First-principles data

zinc-blende Ge0.5Si0.5, Na_i, ordered approximant, net defect charge +1 e, 1×10²⁶ defects/m³, e-ph scattering omitted | HSE06 (partly with r2SCAN force constants) + T-matrix and Boltzmann transport (remark: the same calculation in r2SCAN missed its lab check on dopants that give free carriers; the real, disordered material conducts heat much less well) | lattice thermal conductivity (T = 300 K, boundary mean free path Λb = 20 nm): 8.32 W m-1 K-1 | lattice thermal conductivity (T = 300 K, boundary mean free path Λb = 100 nm): 19.3 W m-1 K-1 | lattice thermal conductivity (T = 300 K, boundary mean free path Λb = 1000 nm): 45.4 W m-1 K-1
stepped Rh(211) with one Rh atom at a depth of 0.7 Å replaced by Ru | rev-vdW-DF2 (remark: this method missed its lab check on pure metals) | E_f(Ru_Rh) with respect to solid Ru and Rh: 0.23 eV | energy of segregation from the corresponding site 4.5 Å deep to this site (negative if favorable): 0.19 eV